1. MnSeO$_4$ (manganese selenate) (Cmcm, No. 63): PBEsol (remark: not the ground state) elastic Debye temperature 378.4 K
2. CaCu$_2$GeSe$_4$ (I$\bar{4}$, No. 82): MACE-MPA-0 (machine-learned potential) energy of formation -0.59 eV/atom